DFT results

formula  symmetry  functional  remark  result
tetragonal copper zinc aluminum selenide (CuZn2AlSe4)  I-42m, #121  an optimally tuned hybrid (PBE-based, with a spin-orbit correction)  -  calculated excess of the least direct gap over the band gap, by the optimally tuned hybrid 0.00 eV
rhombohedral BiAlO3  R3c  an optimally tuned hybrid (PBE-based, with a spin-orbit correction)  -  calculated excess of the least direct gap over the band gap, by the optimally tuned hybrid 0.01 eV
tetragonal Al2GeTe  I-42d, #122  an optimally tuned hybrid (PBE-based, with a spin-orbit correction)  -  calculated excess of the least direct gap over the band gap, by the optimally tuned hybrid 0.00 eV
monoclinic SiC4N4H10  P21, #4  an optimally tuned hybrid (PBE-based)  -  calculated excess of the least direct gap over the band gap, by the optimally tuned hybrid 0.00 eV; tuned share of exact exchange at short range 41.2 %; spread of the Wannier function that it's tuned on 2.41 Å²
monoclinic barium tungsten nitride (BaWN3)  P21/c, #14  an optimally tuned hybrid (PBE-based, with a spin-orbit correction)  -  calculated excess of the least direct gap over the band gap, by the optimally tuned hybrid 0.04 eV
tetragonal AgZn2BO4  I-42m, #121  an optimally tuned hybrid (PBE-based, with a spin-orbit correction)  -  calculated excess of the least direct gap over the band gap, by the optimally tuned hybrid 1.00 eV
trigonal GaGeO3  P-31m, #162  an optimally tuned hybrid (PBE-based, with a spin-orbit correction)  -  calculated excess of the least direct gap over the band gap, by the optimally tuned hybrid 0.08 eV
Sr2Sb2O7  Imma  an optimally tuned hybrid (PBE-based, with a spin-orbit correction)  -  calculated excess of the least direct gap over the band gap, by the optimally tuned hybrid 0.33 eV
γ-lithium tetrathiophosphate  -  an optimally tuned hybrid (PBE-based)  -  calculated excess of the least direct gap over the band gap, by the optimally tuned hybrid 0.00 eV; tuned share of exact exchange at short range 37.0 %; spread of the Wannier function that it's tuned on 3.12 Å²
cubic Ba2ZnTeO6  Fm-3m, #225  an optimally tuned hybrid (PBE-based, with a spin-orbit correction)  -  calculated excess of the least direct gap over the band gap, by the optimally tuned hybrid 0.00 eV
sulvanite-type Cu3TaS4  P-43m  an optimally tuned hybrid (PBE-based, with a spin-orbit correction)  -  calculated excess of the least direct gap over the band gap, by the optimally tuned hybrid 0.52 eV
orthorhombic Ga3SiCN3  Pmn21, #31  an optimally tuned hybrid (PBE-based, with a spin-orbit correction)  -  calculated excess of the least direct gap over the band gap, by the optimally tuned hybrid 0.00 eV
3R-copper aluminum dioxide  -  an optimally tuned hybrid (PBE-based, with a spin-orbit correction)  -  calculated excess of the least direct gap over the band gap, by the optimally tuned hybrid 0.46 eV
monoclinic TlBSe3  Cc, #9  an optimally tuned hybrid (PBE-based, with a spin-orbit correction)  -  calculated excess of the least direct gap over the band gap, by the optimally tuned hybrid 0.53 eV
MgSc2Te4  Fd-3m  an optimally tuned hybrid (PBE-based, with a spin-orbit correction)  -  calculated excess of the least direct gap over the band gap, by the optimally tuned hybrid 0.00 eV
chalcopyrite CuBSe2  I-42d, #122  an optimally tuned hybrid (PBE-based, with a spin-orbit correction)  -  calculated excess of the least direct gap over the band gap, by the optimally tuned hybrid 0.00 eV
orthorhombic potassium sodium aluminum arsenide (K2NaAlAs2)  Ibam, #72  an optimally tuned hybrid (PBE-based, with a spin-orbit correction)  -  calculated excess of the least direct gap over the band gap, by the optimally tuned hybrid 0.13 eV
cubic GeSi7  P-43m, #215  an optimally tuned hybrid (PBE-based, with a spin-orbit correction)  -  calculated excess of the least direct gap over the band gap, by the optimally tuned hybrid 0.00 eV
rhombohedral InAl(BO3)2  R-3, #148  an optimally tuned hybrid (PBE-based, with a spin-orbit correction)  -  calculated excess of the least direct gap over the band gap, by the optimally tuned hybrid 0.05 eV
rhombohedral potassium dysprosium oxide (KDyO2)  R-3m, #166  an optimally tuned hybrid (PBE-based)  4f levels left out  calculated excess of the least direct gap over the band gap, by the optimally tuned hybrid 0.11 eV; tuned share of exact exchange at short range 26.7 %; spread of the Wannier function that it's tuned on 1.29 Å²
tetragonal silver magnesium gallium telluride (AgMg2GaTe4)  I-42m, #121  an optimally tuned hybrid (PBE-based, with a spin-orbit correction)  -  calculated excess of the least direct gap over the band gap, by the optimally tuned hybrid 0.00 eV
tetragonal silver indium gallium selenide (Ag2InGaSe4)  I-4, #82  an optimally tuned hybrid (PBE-based, with a spin-orbit correction)  -  calculated excess of the least direct gap over the band gap, by the optimally tuned hybrid 0.00 eV
MgCdSi2P4  I-4  an optimally tuned hybrid (PBE-based, with a spin-orbit correction)  -  calculated excess of the least direct gap over the band gap, by the optimally tuned hybrid 0.00 eV
LuAlO3  Pnma  an optimally tuned hybrid (PBE-based, with a spin-orbit correction)  -  calculated excess of the least direct gap over the band gap, by the optimally tuned hybrid 0.00 eV